First-principles data

AlCCrNb in P63mc by GGA-PBE → density 5.906 g/cm³, mean distance to the nearest neighbour 2.205 Å, lattice constant a 3.003 Å, lattice constant c 13.24 Å, mean distance from the Nb site to its 3 nearest neighbours 2.179 Å
titanium mononitride (TiN) in P63/mmc by r²SCAN (remark: doubtful: it includes the strain energy of another functional's geometry) → formation energy -1.7 eV/atom [measured: TiN (NaCl type, Fm-3m): formation enthalpy -336.6 kJ/mol]